## Ti3O4 (I4/mmm)
DFT-r2SCAN results
ρ: 4.97 g/cm3
energy relative to competing phases: 40 meV atom⁻¹
E_coh per atom: 6.65 eV per atom
total density of states (TDOS) at EF: 0.30 per eV per atom

## tetragonal Sr₂ZnMoO₆
DFT-r2SCAN results
ρ: 5.79 g/cm3
energy relative to competing phases: 3 meV atom⁻¹
E_coh per atom: 5.37 eV per atom

## hexagonal Ta₅Si₃N (P6₃/mcm)
DFT-r2SCAN results
ρ: 12.96 g/cm3
energy relative to competing phases: 57 meV atom⁻¹
E_coh per atom: 7.22 eV per atom
total density of states (TDOS) at EF: 0.33 per eV per atom

## tetragonal CaLa₅S₈ (I-4)
DFT-r2SCAN results
ρ: 4.94 g/cm3
energy relative to competing phases: 21 meV atom⁻¹
E_coh per atom: 5.72 eV per atom
total density of states (TDOS) at EF: 0.53 per eV per atom

## monoclinic SrPdPtBi₂ (P2₁/m)
r2SCAN+rVV10 results
ρ: 10.66 g/cm3
energy relative to competing phases: 22 meV atom⁻¹
E_coh per atom: 4.14 eV per atom
total density of states (TDOS) at EF: 0.43 per eV per atom

## tetragonal Sr₄Bi₂O (I4mm)
r2SCAN+rVV10 results
ρ: 5.95 g/cm3
energy relative to competing phases: -72 meV atom⁻¹
E_coh per atom: 3.97 eV per atom

## cubic CuBC₄N₄ (P-43m)
DFT-r2SCAN results
ρ: 1.90 g/cm3
energy relative to competing phases: 492 meV atom⁻¹
E_coh per atom: 5.76 eV per atom
experimental value: density 1.94 g/cm³ (experimental density, not X-ray)

## tetragonal Nb₂Mo (I4/mmm)
DFT-r2SCAN results
ρ: 9.10 g/cm3
energy relative to competing phases: -2 meV atom⁻¹
E_coh per atom: 6.24 eV per atom
total density of states (TDOS) at EF: 0.85 per eV per atom

## cubic Bi₄Ge₃O₁₂ (I-43d)
DFT-r2SCAN results
ρ: 7.06 g/cm3
energy relative to competing phases: -25 meV atom⁻¹
E_coh per atom: 4.49 eV per atom
experimental value: density 7.13 g/cm³ (298 K)

## Nb4Sn3 (I4/mmm)
DFT-r2SCAN results
ρ: 8.80 g/cm3
energy relative to competing phases: 42 meV atom⁻¹
E_coh per atom: 5.22 eV per atom
total density of states (TDOS) at EF: 0.67 per eV per atom

## orthorhombic Y₃Cu₄Si₄ (Immm)
DFT-r2SCAN results
ρ: 5.71 g/cm3
energy relative to competing phases: 13 meV atom⁻¹
E_coh per atom: 4.91 eV per atom
total density of states (TDOS) at EF: 0.20 per eV per atom

## SrSc4Pt5 (P4/mmm)
r2SCAN+rVV10 results
ρ: 11.04 g/cm3
energy relative to competing phases: 4 meV atom⁻¹
E_coh per atom: 6.14 eV per atom
total density of states (TDOS) at EF: 0.48 per eV per atom

## hexagonal Hf₃RhC₂ (P6₃/mmc)
DFT-r2SCAN results
ρ: 12.79 g/cm3
E_coh per atom: 7.49 eV per atom
total density of states (TDOS) at EF: 0.30 per eV per atom

## rhombohedral Ni₂ScSbO₆ (R3)
DFT-r2SCAN results
ρ: 5.84 g/cm3
energy relative to competing phases: -3 meV atom⁻¹
E_coh per atom: 5.30 eV per atom

## Ni3Sn (P63/mmc)
DFT-r2SCAN results
ρ: 9.77 g/cm3
energy relative to competing phases: 8 meV atom⁻¹
E_coh per atom: 4.43 eV per atom
total density of states (TDOS) at EF: 0.51 per eV per atom

## cubic YSc₃O₆ (Ia-3)
DFT-PBEsol results
ρ: 4.27 g/cm3
energy relative to competing phases: 31 meV atom⁻¹